Crystal, Method, Remark, Result
Sb(0001) on SnO2(110) (rutile structure), r²SCAN+rVV10, this method failed a lab check: a work of adhesion's change between two substrates, work of separation 0.630 J/m²; W_adh (upper limit 2 × metal surface energy) 0.601 J/m²; θ_c 0 degrees
"P-3m1 CaMg2N2(10-11) on P-3m1 MgAl2C2(10-11), fit 3", r²SCAN+rVV10 with HSE06 band edges, -, valence band step from MgAl2C2 to CaMg2N2 -1.31 eV; conduction band step from MgAl2C2 to CaMg2N2 -0.532 eV
cubic KMgF3(100)/tetragonal SrMoO4(001), r²SCAN+rVV10, -, work of separation 0.929 J/m²; shortest film–substrate distance 2.16 angstrom; interface dipole potential step ΔV 0.490 eV
Ir(001) on BaO(001) (rock salt structure), r²SCAN+rVV10, -, interface distance d_int 2.21 angstrom